First-principles data

ZrCuGeAs [P4/nmm], r2SCAN structure; r²SCAN + Boltzmann transport with a constant mean free path (remark: this method missed its lab check; the bands' parts of the mean Hall coefficient nearly cancel, so unequal scattering could change even its sign; so anisotropic that a polycrystal's value can lie far from the mean); Hall carrier concentration n_H at 295 K (from the magnitude of the mean R_H): 0.522 ×10²² cm⁻³; ratio of Hall mobility to mean free path (in nm) at 295 K: 3.21 cm²/(V s)
C49 HfSi2 [Cmcm]; optB88-vdW//rev-vdW-DF2; Δ_fH at T = 298 K within the harmonic approximation: -0.475 eV/atom
H2O(a) + O(a) → 2 OH(a) step at the iridium (111) surface; RPBE//rev-vdW-DF2 (remark: the top lies below the separated reactants or products); ΔE‡ from the separately adsorbed reactants: 0.35 eV
low-density a-InGaZnO4 (ρ = 5.53 g/cm³), O atom (bonded to 2 In and 1 Zn; 3.13 Å from the defect) at interstitial H (charge -1; as H on metal; nearest metals Zn at 1.8 Å, In at 1.9 Å, Zn at 2.5 Å, Ga at 2.8 Å and In at 3.1 Å); LAK on r²SCAN geometries (remark: such values missed their lab check; a learned potential made the glass; usually not the lowest form at this charge); ¹⁷O quadrupolar coupling constant C_Q: 4.38 MHz
gaseous MoO2Cl(NEtMe)⁺, doublet, cation of: chloro(ethylmethylamido)dioxomolybdenum; ωB97X-D3(BJ) (remark: the ion is at best metastable); distance between the central Mo atom and a coordinating O atom: 1.651 angstrom; internuclear separation R(Mo–Cl): 2.218 angstrom; internuclear separation R(Mo–N): 2.096 angstrom; bond angle ∠(Cl–Mo–N): 114 degrees; smallest angle subtended at molybdenum by its chlorine and oxygen neighbours: 112 degrees; widest angle at molybdenum between Mo–Cl and Mo–O bonds: 114 degrees
α-cristobalite SiO2(101) with 4.9 single silanols per nm², reaction La-O-H* + HfCl4 → La-O-HfCl3* + HCl (next cycle's ligand exchange; following O-H* + LaCp3 → O-La(C5H5)2* + CpH and then O-La(C5H5)2* + H2O → O-La(C5H5)(OH)* + CpH and then O-La(C5H5)(OH)* + H2O → O-La(OH)2* + CpH; the grafted La is bonded to two O and two OH of the surface), 1.63 nm² cell; transition-state theory on RPBE//r²SCAN+rVV10 (remark: r2SCAN+rVV10 missed its lab check on barriers; a higher saddle may lie on the way; a lower path may exist; other bonds change too; the products lie above the transition state; the reference surface relaxed to a lower form); log₁₀ of the first-order rate constant for reaction from the adsorbed state, in s⁻¹, at 100 °C: -5.9; log₁₀ of the first-order rate constant for reaction from the adsorbed state, in s⁻¹, at 200 °C: -1.9; log₁₀ of the first-order rate constant for reaction from the adsorbed state, in s⁻¹, at 300 °C: 0.8; log₁₀ of the first-order rate constant for reaction from the adsorbed state, in s⁻¹, at 400 °C: 2.7
polar o-Hf0.5Zr0.5O2 with 6.25% of the cations replaced by Sn, stress-free, Hf15Zr15Sn2O64 SQS supercell, one configuration; DFT-PBEsol (remark: not checked against measurements); tr(ε_∞)/3: 5.32
gaseous C(OH), name: hydroxocarbon; binary-encounter-Bethe (BEB) theory on Hartree-Fock orbitals with an ωB97M-V threshold (remark: not checked against measurements); electron-impact total ionization cross section (TICS) at 10 eV: 0.122 Å²; electron-impact total ionization cross section (TICS) at 12 eV: 0.284 Å²; electron-impact total ionization cross section (TICS) at 15 eV: 0.563 Å²; electron-impact total ionization cross section (TICS) at 20 eV: 1.16 Å²; electron-impact total ionization cross section (TICS) at 30 eV: 2.24 Å²; electron-impact total ionization cross section (TICS) at 50 eV: 3.25 Å²
Al-doped 4H-SiC (P6₃mc, 1.3×10²¹ cm⁻³, 2.78% of C sites substituted), periodic array of neutral dopants, site beside 4 Si (quasi-cubic), at the undoped r2SCAN lattice, site symmetry 3m; DFT-r2SCAN (remark: not checked against measurements; another form is close in energy, and other methods may prefer it); average Al nearest-neighbor distance: 2.191 angstrom; shortest Al nearest-neighbor distance: 2.165 angstrom; longest bond length around Al: 2.199 angstrom; distance of Al from the ideal lattice position: 0.07 angstrom; net magnetic moment per dopant: 0.78 Bohr magnetons; mean undoped-host bond length at the substitution site: 1.887 angstrom
gas-phase reaction HfCp(OtBu)3 → HfCp(OH)(OtBu)2 + Me2C=CH2; r²SCAN-D4//PBE0-D3(BJ) (remark: not checked against measurements); enthalpy change of the reaction at 298 K: 74.0 kJ/mol
one Ir atom on free-standing monolayer 1H-MoS2 with two neighbouring empty S columns; r²SCAN+rVV10 (remark: this method missed its lab check); binding energy at the most stable site, relative to the free atom (positive = bound): 5.92 eV; energy at the top of the pass-through barrier, relative to the atom far from the sheet: -5.09 eV; relative energy of the deepest site (zero: Ir atom in its bulk): 1.67 eV; ΔE_TS for passing through the sheet (ref. bulk Ir): 2.49 eV; energy of the lowest-energy site referenced to the adatom on the pristine sheet: -2.72 eV; saddle-point energy for permeation through the sheet, relative to an adatom on the pristine sheet: -1.89 eV
Al2O3, recoiling Al atom, corundum structure, bonded to 6 O, 190-atom cell at 0 K, kicked along [1 -0.81 -0.19 -0.49], 39° from pointing at a bonded neighbour, on a line that passes 0.7 Å from the Al atom 3.1 Å ahead, one trajectory after a recoil of 56.3 eV; HSE06 on r²SCAN geometries (remark: not checked against measurements); stored energy of the relaxed damage: 7.14 eV
B substituting for Si at the Σ5 (310)[001] symmetric tilt grain boundary in fluorite NiSi2, on a Si site at a distance of 1.8 Å from the grain boundary plane, 1 solute atom per 0.92 nm² of boundary; DFT-r2SCAN (remark: not checked against measurements); solute binding energy relative to a substitutional site in bulk NiSi2, negative if bound: -0.27 eV
SiO2 on 4H-SiC(1-100), added F atom (bonded to 1 Si at 1.59 Å; 1.1 Å into the amorphous SiO2 from the interface) at a Si dangling bond (backed by three C) with added F (charge 0; 0.3 Å into the amorphous SiO2 from the interface) in a stack; PBEsol ΔSCF on HSE06 geometries (remark: atoms' shifts narrowly missed their lab check; one small model of the interface); binding energy of the fluorine 1s core level from the top of the 4H-SiC valence band, calibrated using one experimental line: 684.76 eV
baddeleyite-type hafnia, O self-interstitial paired with an O self-interstitial, charge -2, C1 symmetry, atom: the other of the defect's two O, with 1 O and 4 Hf as neighbours; DFT-r2SCAN; on-site force constant along the stiffest axis (all other atoms fixed): 31.2 eV/Å²; middle eigenvalue of the on-site force-constant matrix with all other atoms held fixed: 20.8 eV/Å²; on-site IFC (softest axis, other atoms fixed): 8.18 eV/Å²
a-In–Ga–Zn–O with cation ratio In:Ga:Zn = 1:4:1, O atom (neighbours Ga at 1.89 Å (which has 4 O), Ga at 1.93 Å (4 O), Ga at 1.93 Å (4 O)), quenched structure 1, no defects; DFT-r2SCAN (remark: not checked against measurements; a learned potential made the glass); initial-state chemical shift of the O 1s binding energy from its mean in the defect-free film: 0.94 eV
inward hopping of N at the Ru (0001) facet, most weakly bound N adatom at a coverage of 10.5 atoms/nm² (6 per cell), the rest remaining adsorbed, from its most stable surface site to its most stable subsurface site within 2.15 Å of the surface; RPBE on rescaled rev-vdW-DF2 geometries (remark: not checked against measurements; metastable, as a structure with two adatoms bonded lies lower); effective barrier for the overall process, ZPE not included: 1.75 eV
amorphous SiO2 network averaging 1/6 OH group per Si atom (model stoichiometry Si36O75H6), one NH3 molecule, at one supercell's bottleneck, with a closest H–O contact of 2.01 Å and its centre 0.6 Å from the nearest atom of the empty host; PBE0-D3(BJ) on r²SCAN+rVV10 geometries (remark: not checked against measurements; the glass is a bond-switching model; what the saddle joins is unconfirmed; the barrier is only a lower bound for its path; a lower path may be missing); energy barrier for permeation from the gas phase to the highest saddle point on the most favourable path through the glass: 0.56 eV; migration energy E_m (deepest site to the peak of the lowest-barrier path across the glass): 1.39 eV
Ga vacancy near the interface of Al2O3 on GaN(0001), 3.4 Å into GaN from interface 1, Ga-polarity (0001) face of GaN touching Al2O3, 4 bonds to N; TASK (remark: one site in one model; a metastable level in HSE06; the same calculation in HSE06 missed its lab check); (0/-1) charge transition level above the VBM of GaN: 1.00 eV; (-1/-2) charge transition level above the VBM of GaN: 1.31 eV
isolated neutral Zn–Xe diatomic system, lowest-energy state found, with respect to the isolated atoms; scalar-relativistic LDA (remark: not checked against measurements); interaction energy at a separation of 1.3 Å: 49.35 eV; interaction energy at a separation of 1.4 Å: 33.66 eV; interaction energy at a separation of 1.5 Å: 23.18 eV; interaction energy at a separation of 1.6 Å: 16.10 eV; interaction energy at a separation of 1.8 Å: 7.954 eV; interaction energy at a separation of 2 Å: 4.067 eV
Al(N(CH3)2)F2 adspecies on (110)-oriented, aluminum-terminated gamma TiAl; RPBE//rev-vdW-DF2 (remark: the same calculation in rev-vdW-DF2 missed its lab check on binding energies); harmonic Gibbs free energy of adsorption at 10 Pa and 200 °C: -0.19 eV; harmonic Gibbs free energy of adsorption at 10 Pa and 300 °C: 0.10 eV; harmonic Gibbs free energy of adsorption at 10 Pa and 400 °C: 0.38 eV
aqueous cleavage of the Si-O bond of Si(OH)2-O in the ring Si(OH)2O(SiH2O)3 (a cluster model of SiO2) by OH⁻, 3 additional explicit H₂O, etchant at 1 mol L⁻¹, associative reaction path; ωB97M-V/SMD//B3LYP-D4 (remark: this method missed its lab check); E_el(reactant complex) − E_el(separated reactants): -96.8 kJ/mol; relative electronic energy of TS1 (Si–O formation and H transfer, separated reactants set to zero): -38.9 kJ/mol; relative electronic energy of the adduct intermediate (separated reactants set to zero): -88.0 kJ/mol; TS2 electronic energy (Si-O bond breaks, vs. free reactants): -57.6 kJ/mol; E_elec(PC) rel. to isolated reactants: -90.2 kJ/mol
wurtzite aluminum nitride [P63mc, hexagonal], H interstitial, spin-polarized, total moment 1 μB at charge state 0 and 0 μB at charge state -1; HISS (remark: one charge is never the lowest (negative U); such barriers missed their lab check, and real ones can be far lower); classical electron capture barrier at charge 0 from the configuration coordinate diagram: 0.82 eV; Marcus barrier height for electron trapping at the defect with charge 0: 0.93 eV; classical thermal barrier for hole capture from the 1D configuration-coordinate model, starting charge state -1: 0.63 eV; Marcus barrier for hole capture in charge state -1: 0.29 eV
bond scission in TiF3* yielding TiF2* + F* on TiSi2(111) (Strukturbericht C54, Si-terminated, 8.8 preadsorbed Si* per nm²), cell cross-section 1.36 nm^2; r²SCAN+rVV10//rev-vdW-DF2 (remark: this method puts whole depositions too far uphill); reaction energy relative to isolated adsorbed species, without coadsorbate interactions: -0.20 eV
gas-phase reaction MoHF5 → MoF4 + HF; transition-state theory on PBE0-D3(BJ) (remark: not checked against measurements; the products need a change of spin); log10 k_uni (s⁻¹) in the high-pressure limit at 200 °C: 5.6; log10 k_uni (s⁻¹) in the high-pressure limit at 300 °C: 7.1; log10 k_uni (s⁻¹) in the high-pressure limit at 400 °C: 8.1
a-In–Ga–Zn–O with cation ratio In:Ga:Zn = 4:1:1, In atom (with a share of the trapped electrons; neighbours O at 2.07, 2.21, 2.21, 2.38 and 2.42 Å; nearest metal Ga at 2.86 Å; 1.81 Å from the defect) at an O vacancy holding one H (charge -1; as H on metal; the missing O was bonded to 4 In; nearest metals Ga at 1.7 Å, In at 1.7 Å, In at 1.8 Å, In at 3.2 Å and Zn at 3.6 Å); DFT-r2SCAN (remark: a learned potential made the glass; it may ionize in a larger cell; metals trap two of the electrons, and in HSE06 such forms are almost never as stable as charge +1); sphere-projected s population difference for the same atom (defective minus defect-free): 0.06
AlSb [F-43m], interstitial Mg, with the pure elements as reservoirs; rev-vdW-DF2 with HSE06 band edges (remark: a lower state may be missing; the guest may have taken a host atom's site; not checked against measurements); defect formation energy at mid-gap: 1.36 eV; most stable charge state with the Fermi level at midgap: 0.00 e
gaseous dichlorodioxotungsten (WO2Cl2), O atom (bonded to W; one of 2 alike), isolated molecule; r²SCAN+rVV10; oxygen–tungsten bond length: 1.70 angstrom
gaseous CuCl(NH2), name: amidochlorocopper; binary-encounter-Bethe (BEB) theory on Hartree-Fock orbitals with an ωB97M-V threshold (remark: not checked against measurements; its ionization threshold is unsure; Hartree-Fock's electronic state may differ from DFT's); Maxwellian EII rate coefficient at kT_e = 2 eV: 2.7e-16 m³/s; Maxwellian EII rate coefficient at kT_e = 3 eV: 2e-15 m³/s; Maxwellian EII rate coefficient at kT_e = 5 eV: 1.2e-14 m³/s; Maxwellian EII rate coefficient at kT_e = 10 eV: 5.8e-14 m³/s
gaseous SiH2(py)⁻, doublet, anion of: dihydrido(pyridine)silicon; ωB97X-D3(BJ); Hirshfeld partial charge on silicon: -0.20 e; stockholder (Hirshfeld) charge on each H atom attached solely to the central Si: -0.15 e; Hirshfeld charge on the pyridine ligand: -0.49 e; Si Hirshfeld spin population: 0.02; unpaired spin population on each terminal H of the central Si from Hirshfeld analysis: 0.01; Hirshfeld spin population on the pyridine ligand: 0.97
Ag/1H-WS2 free-standing monolayer with two adjacent top-face S monovacancies (one Ag atom); rev-vdW-DF2 on r²SCAN+rVV10 geometries (remark: the same calculation in r2SCAN+rVV10 missed its lab check); binding energy at the most stable site, relative to the free atom (positive = bound): 2.12 eV; energy at the top of the pass-through barrier, relative to the atom far from the sheet: 3.83 eV; energy of the lowest-energy site referenced to the adatom on the pristine sheet: -1.54 eV; saddle-point energy for permeation through the sheet, relative to an adatom on the pristine sheet: 4.41 eV
gaseous HfCl4(SMe2); PBE0-D3(BJ); molecular dipole: 5.47 D; HOMO level: -8.01 eV; calculated energy difference between the LUMO and the HOMO: 6.20 eV; ZPE: 216.7 kJ/mol; standard entropy S° at 298 K: 499 J/(mol K); harmonic frequency of the mode with the highest IR intensity: 369 cm-1